Relaxed structures from a DFT study of GaMe3 adsorbed on bare amorphous Al2O3

They can include metastable forms and reference structures, such as a clean host or a free molecule. Learned potentials proposed many of the starting structures, and made any amorphous part.

A slab (Al36C3GaH15O57), relaxed in r2SCAN+rVV10 with the first 52 atoms held:
112
Lattice="10.3634 0 0 -0.0736 10.699 0 0 0 31" pbc="T T F"
H 0.559 4.656 5
H 9.607 0.713 5.199
H 5.632 10.403 5.731
O 0.467 5.129 5.829
O 9.748 10.666 5.761
H 9.216 6.821 6.071
O 5.081 10.394 6.52
H 5.85 3.325 6.611
H 1.074 0.032 6.696
O 8.667 6.339 6.703
O 9.895 2.857 6.856
O 7.309 9.059 6.923
O 7.394 1.112 7.008
O 5.21 2.731 7.013
O 2.407 3.369 7.13
Al 9.449 4.684 7.081
Al 1.776 5.05 7.104
O 2.843 6.349 7.106
Al 8.641 10.293 7.097
O 1.708 0.529 7.281
Al 1.059 2.227 7.485
Al 5.694 1.061 7.626
O 7.882 4.029 7.639
O 9.609 8.793 7.656
Al 8.473 2.212 7.85
Al 5.698 9.097 7.78
Al 8.071 7.673 7.858
O 3.776 9.044 8.201
Al 3.864 3.176 8.336
O 0.419 4.942 8.326
O 9.387 0.712 8.424
Al 3.141 7.388 8.432
O 4.031 1.361 8.509
O 6.329 7.542 8.528
Al 2.936 10.63 8.5
O 5.972 10.427 8.972
Al 6.879 4.149 9.114
O 0.801 2.328 9.245
O 5.134 4.168 9.174
Al 10.305 8.272 9.16
O 1.593 7.613 9.329
O 9.011 7.104 9.36
O 7.605 2.534 9.503
O 2.728 4.054 9.619
Al 0.226 0.58 9.739
O 4.096 6.629 9.674
Al 0.954 4.024 9.782
O 1.936 10.629 9.955
O 7.274 5.504 10.122
Al 5.875 6.843 10.183
O 9.971 9.604 10.252
Al 4.009 4.947 10.604
Al 5.888 10.113 10.678
Al 8.959 6.04 10.775
Al 8.095 1.832 10.996
O 10.151 4.613 11.007
Al 1.83 7.174 11.047
O 6.288 8.395 11.146
O 9.777 1.378 11.176
O 7.248 0.372 11.479
O 0.102 7.333 11.479
O 4.399 10.545 11.546
O 2.453 5.629 11.628
O 4.577 3.479 11.694
O 5.204 5.953 11.65
Al 2.525 10.364 11.683
O 2.549 8.523 11.905
Al 10.108 9.008 11.948
O 2.346 1.505 12.213
O 7.583 2.806 12.414
Al 0.599 1.385 12.513
O 8.533 5.835 12.499
O 0.773 10.329 12.539
Al 3.499 2.636 12.829
Al 5.92 3.261 12.843
Al 6.904 8.341 12.819
O 8.541 9.056 12.782
Al 9.902 4.649 12.894
Al 7.789 10.627 13.14
O -0.003 2.88 13.202
Al 4.843 0.041 13.326
Al 2.378 5.389 13.396
Al 5.098 6.062 13.368
O 5 1.805 13.515
O 6.27 9.855 13.595
Al 2.659 8.379 13.724
Al 8.726 2.634 13.874
O 2.994 3.886 13.861
O 6.077 4.655 13.911
O 0.707 5.553 13.858
O 3.513 6.718 13.905
O 6.442 7.077 13.863
O 3.411 9.921 13.944
Al 7.69 5.699 14.08
O 8.649 0.976 14.197
O 8.686 4.244 14.43
O 1.095 8.148 14.371
Al 0.168 6.85 14.983
O 8.756 6.809 15.062
H 1.443 5.718 16.668
H 9.438 9.399 16.753
C 0.694 6.487 16.913
Ga 8.674 6.99 16.96
H 8.185 4.524 17.31
H 1.235 7.353 17.299
H 6.69 5.462 17.371
H 7.813 9.324 17.445
C 8.803 8.864 17.462
C 7.737 5.444 17.686
H 0.195 6.019 17.772
H 9.216 8.989 18.464
H 7.75 5.424 18.776

A slab (Al36C3GaH15O57), relaxed in r2SCAN+rVV10 with the first 52 atoms held:
112
Lattice="10.3634 0 0 -0.0736 10.699 0 0 0 31" pbc="T T F"
H 0.559 4.656 5
H 9.607 0.713 5.199
H 5.632 10.403 5.731
O 0.467 5.129 5.829
O 9.748 10.666 5.761
H 9.216 6.821 6.071
O 5.081 10.394 6.52
H 5.85 3.325 6.611
H 1.074 0.032 6.696
O 8.667 6.339 6.703
O 9.895 2.857 6.856
O 7.309 9.059 6.923
O 7.394 1.112 7.008
O 5.21 2.731 7.013
O 2.407 3.369 7.13
Al 9.449 4.684 7.081
Al 1.776 5.05 7.104
O 2.843 6.349 7.106
Al 8.641 10.293 7.097
O 1.708 0.529 7.281
Al 1.059 2.227 7.485
Al 5.694 1.061 7.626
O 7.882 4.029 7.639
O 9.609 8.793 7.656
Al 8.473 2.212 7.85
Al 5.698 9.097 7.78
Al 8.071 7.673 7.858
O 3.776 9.044 8.201
Al 3.864 3.176 8.336
O 0.419 4.942 8.326
O 9.387 0.712 8.424
Al 3.141 7.388 8.432
O 4.031 1.361 8.509
O 6.329 7.542 8.528
Al 2.936 10.63 8.5
O 5.972 10.427 8.972
Al 6.879 4.149 9.114
O 0.801 2.328 9.245
O 5.134 4.168 9.174
Al 10.305 8.272 9.16
O 1.593 7.613 9.329
O 9.011 7.104 9.36
O 7.605 2.534 9.503
O 2.728 4.054 9.619
Al 0.226 0.58 9.739
O 4.096 6.629 9.674
Al 0.954 4.024 9.782
O 1.936 10.629 9.955
O 7.274 5.504 10.122
Al 5.875 6.843 10.183
O 9.971 9.604 10.252
Al 4.009 4.947 10.604
Al 5.888 10.113 10.678
Al 8.958 6.04 10.776
Al 8.095 1.832 10.996
O 10.15 4.613 11.006
Al 1.829 7.173 11.047
O 6.289 8.395 11.146
O 9.777 1.377 11.176
O 7.247 0.373 11.48
O 0.101 7.333 11.48
O 4.398 10.542 11.546
O 2.455 5.628 11.626
O 4.578 3.478 11.693
O 5.204 5.954 11.651
Al 2.525 10.362 11.684
O 2.545 8.521 11.909
Al 10.105 9.008 11.946
O 2.346 1.502 12.212
O 7.584 2.807 12.414
Al 0.598 1.383 12.513
O 8.533 5.836 12.499
O 0.771 10.327 12.541
Al 3.5 2.634 12.826
Al 5.921 3.261 12.843
Al 6.904 8.341 12.819
O 8.54 9.057 12.782
Al 9.901 4.646 12.891
Al 7.787 10.627 13.142
O -0.003 2.878 13.202
Al 4.842 0.039 13.326
Al 2.382 5.385 13.395
Al 5.1 6.062 13.369
O 5.001 1.803 13.514
O 6.269 9.854 13.595
Al 2.655 8.379 13.728
O 0.71 5.552 13.848
Al 8.726 2.634 13.875
O 2.996 3.882 13.859
O 6.079 4.655 13.912
O 3.513 6.717 13.906
O 6.443 7.077 13.863
O 3.409 9.92 13.944
Al 7.693 5.702 14.084
O 8.646 0.976 14.199
O 8.688 4.245 14.428
O 1.096 8.147 14.391
Al 0.168 6.838 14.976
O 8.757 6.811 15.069
H 1.726 6.635 16.768
H 9.472 9.381 16.807
H 0.706 5.197 16.91
C 0.687 6.29 16.869
Ga 8.737 6.959 16.98
H 8.377 4.474 17.32
H 7.787 9.28 17.325
H 6.847 5.341 17.488
C 8.78 8.844 17.458
C 7.911 5.367 17.737
H 0.448 6.63 17.885
H 9.081 9.001 18.494
H 7.996 5.337 18.824

A slab (Al36C3GaH15O57), relaxed in r2SCAN+rVV10 with the first 52 atoms held:
112
Lattice="10.3634 0 0 -0.0736 10.699 0 0 0 31" pbc="T T F"
H 0.559 4.656 5
H 9.607 0.713 5.199
H 5.632 10.403 5.731
O 0.467 5.129 5.829
O 9.748 10.666 5.761
H 9.216 6.821 6.071
O 5.081 10.394 6.52
H 5.85 3.325 6.611
H 1.074 0.032 6.696
O 8.667 6.339 6.703
O 9.895 2.857 6.856
O 7.309 9.059 6.923
O 7.394 1.112 7.008
O 5.21 2.731 7.013
O 2.407 3.369 7.13
Al 9.449 4.684 7.081
Al 1.776 5.05 7.104
O 2.843 6.349 7.106
Al 8.641 10.293 7.097
O 1.708 0.529 7.281
Al 1.059 2.227 7.485
Al 5.694 1.061 7.626
O 7.882 4.029 7.639
O 9.609 8.793 7.656
Al 8.473 2.212 7.85
Al 5.698 9.097 7.78
Al 8.071 7.673 7.858
O 3.776 9.044 8.201
Al 3.864 3.176 8.336
O 0.419 4.942 8.326
O 9.387 0.712 8.424
Al 3.141 7.388 8.432
O 4.031 1.361 8.509
O 6.329 7.542 8.528
Al 2.936 10.63 8.5
O 5.972 10.427 8.972
Al 6.879 4.149 9.114
O 0.801 2.328 9.245
O 5.134 4.168 9.174
Al 10.305 8.272 9.16
O 1.593 7.613 9.329
O 9.011 7.104 9.36
O 7.605 2.534 9.503
O 2.728 4.054 9.619
Al 0.226 0.58 9.739
O 4.096 6.629 9.674
Al 0.954 4.024 9.782
O 1.936 10.629 9.955
O 7.274 5.504 10.122
Al 5.875 6.843 10.183
O 9.971 9.604 10.252
Al 4.009 4.947 10.604
Al 5.888 10.113 10.678
Al 8.959 6.04 10.775
Al 8.095 1.833 10.997
O 10.151 4.613 11.007
Al 1.829 7.174 11.047
O 6.288 8.395 11.146
O 9.777 1.378 11.176
O 7.246 0.374 11.48
O 0.101 7.333 11.48
O 4.398 10.543 11.546
O 2.454 5.629 11.627
O 4.578 3.478 11.693
O 5.204 5.953 11.65
Al 2.524 10.363 11.683
O 2.546 8.522 11.907
Al 10.106 9.008 11.947
O 2.345 1.504 12.212
O 7.584 2.807 12.414
Al 0.598 1.385 12.513
O 8.532 5.833 12.498
O 0.772 10.329 12.54
Al 3.5 2.635 12.826
Al 5.921 3.261 12.843
Al 6.904 8.342 12.819
O 8.54 9.058 12.782
Al 9.901 4.647 12.892
Al 7.787 10.629 13.141
O -0.005 2.879 13.203
Al 4.842 0.039 13.326
Al 2.381 5.386 13.396
Al 5.098 6.062 13.368
O 5 1.804 13.514
O 6.269 9.855 13.596
Al 2.655 8.38 13.726
Al 8.725 2.635 13.877
O 2.998 3.884 13.859
O 6.078 4.656 13.912
O 0.709 5.55 13.853
O 3.512 6.718 13.906
O 6.441 7.078 13.863
O 3.409 9.92 13.945
Al 7.691 5.702 14.081
O 8.644 0.978 14.201
O 8.687 4.246 14.432
O 1.093 8.148 14.381
Al 0.17 6.84 14.98
O 8.755 6.82 15.054
H 9.525 9.454 16.648
H 1.721 6.599 16.798
C 0.659 6.329 16.884
Ga 8.688 7.08 16.944
H 0.608 5.242 16.991
H 7.828 9.451 17.135
C 8.8 8.985 17.316
H 8.25 4.624 17.381
H 6.757 5.555 17.552
C 7.827 5.548 17.776
H 0.41 6.749 17.867
H 9.087 9.191 18.347
H 7.936 5.552 18.861

A slab (Al36C3GaH15O57), relaxed in r2SCAN+rVV10 with the first 52 atoms held:
112
Lattice="10.3634 0 0 -0.0736 10.699 0 0 0 31" pbc="T T F"
H 0.559 4.656 5
H 9.607 0.713 5.199
H 5.632 10.403 5.731
O 0.467 5.129 5.829
O 9.748 10.666 5.761
H 9.216 6.821 6.071
O 5.081 10.394 6.52
H 5.85 3.325 6.611
H 1.074 0.032 6.696
O 8.667 6.339 6.703
O 9.895 2.857 6.856
O 7.309 9.059 6.923
O 7.394 1.112 7.008
O 5.21 2.731 7.013
O 2.407 3.369 7.13
Al 9.449 4.684 7.081
Al 1.776 5.05 7.104
O 2.843 6.349 7.106
Al 8.641 10.293 7.097
O 1.708 0.529 7.281
Al 1.059 2.227 7.485
Al 5.694 1.061 7.626
O 7.882 4.029 7.639
O 9.609 8.793 7.656
Al 8.473 2.212 7.85
Al 5.698 9.097 7.78
Al 8.071 7.673 7.858
O 3.776 9.044 8.201
Al 3.864 3.176 8.336
O 0.419 4.942 8.326
O 9.387 0.712 8.424
Al 3.141 7.388 8.432
O 4.031 1.361 8.509
O 6.329 7.542 8.528
Al 2.936 10.63 8.5
O 5.972 10.427 8.972
Al 6.879 4.149 9.114
O 0.801 2.328 9.245
O 5.134 4.168 9.174
Al 10.305 8.272 9.16
O 1.593 7.613 9.329
O 9.011 7.104 9.36
O 7.605 2.534 9.503
O 2.728 4.054 9.619
Al 0.226 0.58 9.739
O 4.096 6.629 9.674
Al 0.954 4.024 9.782
O 1.936 10.629 9.955
O 7.274 5.504 10.122
Al 5.875 6.843 10.183
O 9.971 9.604 10.252
Al 4.009 4.947 10.604
Al 5.861 10.11 10.68
Al 8.938 6.039 10.768
Al 8.101 1.819 10.984
O 10.133 4.638 10.96
Al 1.853 7.175 11.055
O 9.773 1.34 11.184
O 6.259 8.398 11.167
O 7.257 0.35 11.43
O 0.123 7.324 11.475
O 2.48 5.613 11.612
O 5.224 5.937 11.641
O 4.385 10.548 11.584
Al 2.493 10.35 11.706
O 4.492 3.5 11.78
Al 10.096 8.981 11.905
O 2.563 8.494 11.977
O 2.272 1.441 12.321
O 7.538 2.738 12.44
O 8.517 5.83 12.491
O 0.773 10.235 12.565
Al 0.47 1.287 12.658
O 8.549 9.02 12.742
Al 9.909 4.681 12.829
Al 6.905 8.359 12.838
Al 3.435 2.587 12.881
Al 5.889 3.26 12.887
Al 7.874 10.621 13.048
O 0.035 2.959 13.098
Al 4.867 0.033 13.364
Al 2.406 5.396 13.367
Al 5.172 6.064 13.363
O 4.957 1.807 13.562
O 6.352 9.929 13.606
O 0.727 5.631 13.71
Al 8.789 2.657 13.801
Al 2.72 8.343 13.812
O 9.033 0.948 13.88
O 6.093 4.654 13.929
O 3.569 6.66 13.9
O 6.479 7.094 13.881
O 2.878 3.84 13.954
O 3.508 9.855 14.04
Al 7.777 5.753 14.167
O 8.713 4.227 14.419
O 1.267 8.067 14.677
Al 0.152 6.814 14.919
O 8.847 6.77 15.128
H 1.941 1.136 15.177
H 0.458 1.945 15.733
C 1.526 1.823 15.925
Ga 2.475 3.554 15.997
H 0.299 4.981 16.069
H 1.81 6.081 16.086
H 4.954 2.936 16.31
C 1.309 5.171 16.453
H 4.733 4.67 16.566
C 4.29 3.687 16.744
H 1.613 1.294 16.877
H 1.231 5.295 17.535
H 4.267 3.526 17.824

A slab (Al36C3GaH15O57), relaxed in r2SCAN+rVV10 with the first 52 atoms held:
112
Lattice="10.3634 0 0 -0.0736 10.699 0 0 0 31" pbc="T T F"
H 0.559 4.656 5
H 9.607 0.713 5.199
H 5.632 10.403 5.731
O 0.467 5.129 5.829
O 9.748 10.666 5.761
H 9.216 6.821 6.071
O 5.081 10.394 6.52
H 5.85 3.325 6.611
H 1.074 0.032 6.696
O 8.667 6.339 6.703
O 9.895 2.857 6.856
O 7.309 9.059 6.923
O 7.394 1.112 7.008
O 5.21 2.731 7.013
O 2.407 3.369 7.13
Al 9.449 4.684 7.081
Al 1.776 5.05 7.104
O 2.843 6.349 7.106
Al 8.641 10.293 7.097
O 1.708 0.529 7.281
Al 1.059 2.227 7.485
Al 5.694 1.061 7.626
O 7.882 4.029 7.639
O 9.609 8.793 7.656
Al 8.473 2.212 7.85
Al 5.698 9.097 7.78
Al 8.071 7.673 7.858
O 3.776 9.044 8.201
Al 3.864 3.176 8.336
O 0.419 4.942 8.326
O 9.387 0.712 8.424
Al 3.141 7.388 8.432
O 4.031 1.361 8.509
O 6.329 7.542 8.528
Al 2.936 10.63 8.5
O 5.972 10.427 8.972
Al 6.879 4.149 9.114
O 0.801 2.328 9.245
O 5.134 4.168 9.174
Al 10.305 8.272 9.16
O 1.593 7.613 9.329
O 9.011 7.104 9.36
O 7.605 2.534 9.503
O 2.728 4.054 9.619
Al 0.226 0.58 9.739
O 4.096 6.629 9.674
Al 0.954 4.024 9.782
O 1.936 10.629 9.955
O 7.274 5.504 10.122
Al 5.875 6.843 10.183
O 9.971 9.604 10.252
Al 4.009 4.947 10.604
Al 5.861 10.13 10.68
Al 8.943 6.05 10.772
O 10.156 4.643 10.915
Al 8.084 1.854 11
Al 1.827 7.149 11.021
O 9.767 1.445 11.165
O 6.256 8.409 11.171
O 7.262 0.368 11.437
O 0.071 7.218 11.449
O 4.376 10.575 11.574
O 4.527 3.478 11.711
O 2.444 5.616 11.66
O 5.197 5.971 11.65
Al 2.466 10.447 11.667
O 2.495 8.557 11.836
Al 10.257 8.88 12.142
O 2.226 1.575 12.281
O 7.516 2.789 12.454
O 0.779 10.376 12.506
Al 0.426 1.391 12.633
O 8.582 5.609 12.575
Al 10.153 4.761 12.694
Al 6.905 8.384 12.834
O 8.569 8.999 12.782
Al 3.439 2.649 12.862
Al 5.852 3.262 12.881
Al 7.902 10.619 13.03
O 10.303 3.072 13.197
Al 4.836 0.04 13.353
Al 2.439 5.413 13.45
Al 5.112 6.138 13.363
O 4.941 1.807 13.549
Al 2.562 8.414 13.636
O 6.344 9.943 13.597
O 9.044 0.992 13.839
Al 8.699 2.702 13.848
O 3.023 3.91 13.926
O 5.999 4.692 13.891
O 0.767 5.58 13.879
O 3.501 6.806 13.889
O 6.532 7.073 13.852
O 0.807 8.204 13.87
O 3.414 9.875 13.972
Al 7.667 5.588 14.133
O 8.238 3.965 14.889
Al 0.186 6.937 14.959
O 8.877 6.393 15.236
H 0.908 3.974 16.052
Ga 8.904 4.854 16.535
C 1.213 7.107 16.626
H 2.025 6.377 16.703
H 1.672 8.099 16.71
C 0.231 3.956 16.907
H -0.005 2.91 17.132
H 6.493 5.517 17.061
H 0.608 6.979 17.529
C 7.346 5.189 17.659
H 0.748 4.37 17.771
H 7.049 4.291 18.202
H 7.559 5.971 18.39

A slab (Al36C3GaH15O57), relaxed in r2SCAN+rVV10 with the first 52 atoms held:
112
Lattice="10.3634 0 0 -0.0736 10.699 0 0 0 31" pbc="T T F"
H 0.559 4.656 5
H 9.607 0.713 5.199
H 5.632 10.403 5.731
O 0.467 5.129 5.829
O 9.748 10.666 5.761
H 9.216 6.821 6.071
O 5.081 10.394 6.52
H 5.85 3.325 6.611
H 1.074 0.032 6.696
O 8.667 6.339 6.703
O 9.895 2.857 6.856
O 7.309 9.059 6.923
O 7.394 1.112 7.008
O 5.21 2.731 7.013
O 2.407 3.369 7.13
Al 9.449 4.684 7.081
Al 1.776 5.05 7.104
O 2.843 6.349 7.106
Al 8.641 10.293 7.097
O 1.708 0.529 7.281
Al 1.059 2.227 7.485
Al 5.694 1.061 7.626
O 7.882 4.029 7.639
O 9.609 8.793 7.656
Al 8.473 2.212 7.85
Al 5.698 9.097 7.78
Al 8.071 7.673 7.858
O 3.776 9.044 8.201
Al 3.864 3.176 8.336
O 0.419 4.942 8.326
O 9.387 0.712 8.424
Al 3.141 7.388 8.432
O 4.031 1.361 8.509
O 6.329 7.542 8.528
Al 2.936 10.63 8.5
O 5.972 10.427 8.972
Al 6.879 4.149 9.114
O 0.801 2.328 9.245
O 5.134 4.168 9.174
Al 10.305 8.272 9.16
O 1.593 7.613 9.329
O 9.011 7.104 9.36
O 7.605 2.534 9.503
O 2.728 4.054 9.619
Al 0.226 0.58 9.739
O 4.096 6.629 9.674
Al 0.954 4.024 9.782
O 1.936 10.629 9.955
O 7.274 5.504 10.122
Al 5.875 6.843 10.183
O 9.971 9.604 10.252
Al 4.009 4.947 10.604
Al 8.913 5.963 10.74
Al 5.939 10.165 10.691
Al 8.157 1.941 11.037
O 10.032 4.501 10.954
Al 1.859 7.187 11.042
O 6.332 8.423 11.135
O 9.835 1.407 11.192
O 7.264 0.478 11.52
O 4.433 10.561 11.543
O 2.434 5.624 11.578
O 5.196 5.983 11.649
O 0.091 7.358 11.633
O 4.66 3.501 11.69
Al 2.577 10.389 11.667
O 2.593 8.545 11.832
Al 10.121 9.117 11.952
O 2.418 1.532 12.197
O 7.742 3.164 12.216
Al 0.67 1.404 12.517
O 8.578 5.886 12.537
O 0.831 10.364 12.537
Al 3.593 2.659 12.817
Al 6.072 3.262 12.805
Al 9.594 4.226 12.822
Al 6.883 8.364 12.831
O 8.553 9.094 12.819
Al 7.826 0.003 13.188
Al 4.834 0.044 13.335
O 0.057 2.718 13.444
Al 2.27 5.332 13.351
Al 5.037 6.043 13.368
O 5.084 1.806 13.484
O 0.544 5.322 13.52
Al 10.09 6.874 13.617
Al 2.607 8.351 13.649
O 6.254 9.854 13.591
O 3.032 3.904 13.831
O 6.412 7.069 13.843
O 6.067 4.655 13.907
O 3.426 6.694 13.864
O 3.379 9.894 13.904
O 0.952 8.021 14.024
Al 7.605 5.655 14.095
O 8.433 1.123 14.238
O 8.674 4.171 14.549
Al 9.283 2.483 14.863
O 8.859 6.703 14.911
H 1.433 4.637 16.081
Ga 9.375 5.426 16.25
H 1.337 6.402 16.273
H 0.313 1.324 16.6
C 0.923 5.447 16.604
C 9.957 2.149 16.657
H 6.865 5.191 16.802
H 0.091 2.958 17.192
H 9.14 1.79 17.291
C 7.799 5.145 17.369
H 1.118 5.337 17.672
H 7.838 4.169 17.854
H 7.749 5.911 18.145
